Calculated properties

| formula | system | functional | remark | reaction energy at infinite separation of the adsorbed species [eV] |
|---|---|---|---|---|
| reaction SiH2I2* → SiH2I* + I* on Si-terminated MnP-type RhSi(011) (axes b < a < c) precovered with 4.4 PF3 per nm² | surface cell area 1.58 nm² | rev-vdW-DF2 | not checked against measurements | -0.33 |